DFT results

## NbCu$_{7}$ (space group Fm$\bar{3}$m), in the unit cell of CrCu$_{7}$
vdW-DF2 results
calculated energy band gap: 0.00 eV

## Sn$_{2}$CdZnSe$_{4}$ (space group I$\bar{4}$2m)
PBEsol results
remark: doubtful: the gap is so narrow that the bands may be crossed or inverted
calculated direct gap E$_{g}$,dir: 0.290 eV

## HfZr$_{4}$Zn (space group P4/mmm)
r2SCAN results
ΔE$_{f}$: -0.07 eV per atom

## LaMnSbO6 (space group P312), at 9 GPa
HISS results
electron effective mass m*: 1.85 mₑ

## ZnPtF$_{6}$ (space group P$\bar{3}$1c)
HSE06 results
ΔE$_{f}$: -1.86 eV per atom

## Fe$_{2}$CoPt (space group I4/mmm)
PBEsol+DMFT results
largest lasting magnetic moment of any d shell in the paramagnetic regime: 2.107 μ_B
max. instantaneous d moment: 2.545 μ_B

## Bi2WO6 (space group Aea2), -4.5% biaxial strain in the (001) plane
HSE06 results
remark: doubtful
directional harmonic mean hole mass ⟨1/m$_{h}$*⟩⁻¹: 2.892 mₑ

## Pt$_{4}$Ni$_{3}$ (space group R3), ferromagnetic (0001) sheets with alternating magnetization
HSE06 results
magnetic moment per atom: 0.00 μB/atom